Computed values

r2SCAN+D3(BJ) predicts that NbI5 (niobium pentaiodide) (#2) (pressure: 4 GPa) has a harmonic mean of the directional hole effective masses of 0.421 m_e.
GGA-PBEsol gives Ge2NiRu (#11) a density of states within about 0.2 eV of the Fermi energy of 0.498 states/eV per atom.
DFT-LDA gives ordered In0.875Ga0.125Sb (#115) (uniaxial strain ∥ [110]: -0.8%) a calculated band gap of 0.0 eV.
DFT-LDA gives Ba2InLi6 (#164) (+3% [0001] uniaxial strain, lateral dimensions fixed) (remark: doubtful: the k-mesh, or the interpolation on it, may be too coarse) a density of states within about 0.2 eV of the Fermi energy of 0.606 states/eV per atom, a strain energy per atom of 1.571 meV/atom and a uniaxial stress (+ tensile, − compressive) of 0.741 GPa.
BLYP predicts that Cd3HgS10Zn6 (#6) (remark: doubtful: it includes the strain energy of another functional's geometry) has an E_f of -0.7 eV/atom.
HSE predicts that Ti4W5 (I4/mmm) (+1.2% uniaxial strain along [100]) has a density of states within about 0.2 eV of the Fermi energy of 0.829 states/eV per atom, a strain energy per atom of 0.462 meV/atom and a uniaxial stress (+ tensile, − compressive) of 1.939 GPa.
HSEsol+SOC predicts that Cu2GeS2Te2Zn (#5) ((001) plane strained biaxially by -1.2%) has a calculated band gap of 1.0 eV.
r²SCAN predicts that As3WY (#11) ((001) plane strained biaxially by -1%) has a strain energy per atom of 1.393 meV/atom and a direction-averaged in-plane stress σip (positive for tension) of -0.692 GPa.
PBEsol+D3(BJ) predicts that hexagonal Al4C4Si (pressure: 1.5 GPa) has a harmonic mean of the directional hole effective masses of 1.076 m_e.
MS0 gives CaCo2Sn2 (#139) a density of states within about 0.2 eV of the Fermi energy of 0.354 states/eV per atom.
r²SCAN gives AlAs2Ga3N2 (#6) ((001) plane strained biaxially by +1%) a density of states within about 0.2 eV of the Fermi energy of 0.019 states/eV per atom, a strain energy per atom of 2.125 meV/atom and a direction-averaged in-plane stress σip (positive for tension) of 2.075 GPa.
GGA-PBEsol predicts that Ca2Ga3LaPdPt2 (#38) (remark: doubtful: the result may have an error that comes from the set-up or the analysis) has an average first-shell bond length around the Ga site of 2.894 Å.
mBJ predicts that AuCl3 (gold(III) chloride) (#14) (under +4.5% shear between [001] and [010]) has a median photon energy hν for optical transitions of 4.921 eV.
vdW-DF-cx gives Al2Ge2O7 (#96) (remark: doubtful) a harmonic mean of the directional hole effective masses of 1.852 m_e.
r²SCAN gives Ag3Cu4Rh (#10) ((001) plane strained biaxially by +2.4%) a largest Ag–ligand distance in the first coordination shell of 2.812 Å and an out-of-plane strain ε⊥ for the (001) orientation of -2.040 %.
LAK predicts that BrCoLaNb2O7 (#123) ((001) plane strained biaxially by +1.5%) has a density of states within about 0.4 eV of the Fermi energy of 0.243 states/eV per atom, a degree of spin polarisation around EF of -96.01 % and a largest local spin magnetic moment μ_spin of 2.674 Bohr magnetons.
r²SCAN gives AgAl4Cu2 (#166) a density of states within about 0.2 eV of the Fermi energy of 0.332 states/eV per atom.
HSE gives AgNi4Se8 (#216) (uniaxial strain ∥ [111]: +0.8%) a density of states within about 0.4 eV of the Fermi energy of 0.414 states/eV per atom, a strain energy per atom of 0.304 meV/atom and a uniaxial stress (+ tensile, − compressive) of 0.605 GPa.
r²SCAN predicts that Al2Rh (#139) has a density of states within about 0.2 eV of the Fermi energy of 0.273 states/eV per atom and a ⟨vF⟩ of 6.307 10⁵ m/s.
HSE predicts that Cu3Mo3Ru2 (#155) has a bulk modulus B of 220 GPa.
HSE gives Ba2SnTe3 (#164) an E_f of -1.4 eV/atom.
GGA-PBEsol predicts that Sc2OS2 (P4/nmm) (+3.6% biaxial strain in the (001) plane, other dimensions held) has a density of states within about 0.2 eV of the Fermi energy of 0.174 states/eV per atom, a strain energy per atom of 31.22 meV/atom and a direction-averaged in-plane stress σip (positive for tension) of 7.634 GPa.
MS-B86bl gives Pd2PtW (#139) ((001) plane strained biaxially by +3%) a density of states within about 0.2 eV of the Fermi energy of 0.680 states/eV per atom and a ⟨vF⟩ of 4.086 10⁵ m/s.
r²SCAN gives Al2Cu4Ni (#166) (uniaxial strain ∥ [11-20]: +2.4%) an average volume per atom of 12 Å3/atom.
AM05+U predicts that CuTe2Y (#164) has a calculated minimum vertical band gap of 0.627 eV.
HSE gives Ir3MoSi5 (#156) an E_f of -0.6 eV/atom.
DFT-LDA predicts that Co3Fe7 (#156) has a net magnetic moment μ of 1.9 Bohr magnetons per atom. In experiments on Fe0.7Co0.3 (alloy, bcc, Im-3m), the saturation moment per atom is 2.45 μB.
GGA-PBEsol gives ordered CaIn0.8Al0.2 (#123) (remark: without LO-TO splitting) a highest phonon wavenumber at q = 0 (without LO–TO splitting) of 217 1/cm.
GGA-PBEsol predicts that ScPtCu2 (P4/mmm) has a bulk modulus B of 152 GPa.
Hartree-Fock predicts that chalcopyrite silver gallium selenide (under +1.5% shear between [110] and [001]) has a calculated minimum vertical band gap of 7.837 eV. Measurements on unstrained AgGaSe2 (chalcopyrite, I-42d) find a band gap of 1.8 eV (298 K, direct).
r²SCAN gives Al4BaO7 (#15) (uniaxial strain ∥ [001]: +2.4%) a strain energy per atom of 3.927 meV/atom and a uniaxial stress (+ tensile, − compressive) of 4.017 GPa.
GGA-PBEsol gives In6O8TaV (#25) ((001) plane strained biaxially by -1.6%) (remark: doubtful: the cell isn't fully relaxed) a calculated minimum vertical band gap of 1.247 eV.